Simulation summary

Calculations on SmTlZn (P6₃/mmc, hexagonal) with DFT-r2SCAN yield an atomic volume of 23.9 Å³ per atom.
Calculations on Li₂O₇Pd₃ (P3, trigonal) with an optimally tuned hybrid (PBE-based, with a spin-orbit correction) yield a calculated lowest direct band gap minus fundamental band gap from the optimally tuned hybrid of 0.03 eV.
With DFT-r2SCAN, we obtain for AsCl₂H₄P (P1, triclinic) an E_form of -0.24 eV per atom.
With r²SCAN+rVV10, we obtain for S₄ScTlZr (C2/m, monoclinic) an atomic volume of 23.6 Å³ per atom.
Calculations on AgBr₂Na (R-3m, rhombohedral) with DFT-PBE yield a volumetric mass density of 4.60 g/cm3, a decomposition energy (negative if stable) of 28 meV atom⁻¹ and a cohesive energy Ec of 2.53 eV per atom.
Calculations on C₆I₂Ni (R-3m, rhombohedral) with r²SCAN+rVV10 (remark: the magnetic order is undecided) yield a total magnetic moment per atom of 0.22 μB per atom.
With DFT-PBE, we obtain for AuCs₂Tl (Fm-3m, cubic) an atomic volume of 45.6 Å³ per atom.
Calculations on HfLi₂O₃ (C2/c, monoclinic) with G0W0 from r²SCAN yield a lowest direct QP gap from one-shot GW starting from r2SCAN of 6.93 eV and a minimum direct gap minus fundamental gap from G0W0 on top of r2SCAN of 0.07 eV.
With DFT-r2SCAN, we obtain for GeTa₂Te₄ (Cmce, orthorhombic) an E_form of -0.42 eV per atom.
With DFT-r2SCAN, we obtain for As₃PSc₅ (P6₃/mcm, hexagonal) a volumetric mass density of 4.67 g/cm3, a decomposition energy (negative if stable) of 162 meV atom⁻¹, a cohesive energy Ec of 4.88 eV per atom and a D(EF) of 0.69 per eV per atom.
Calculations on NaLiLu2O4 (P2/c) with DFT-HSE06 yield an E_form of -2.94 eV per atom.
With DFT-r2SCAN, we obtain for ReRhSi₂Sr (P4/nmm, tetragonal) a decomposition energy (negative if stable) of 65 meV atom⁻¹ and a D(EF) of 0.63 per eV per atom.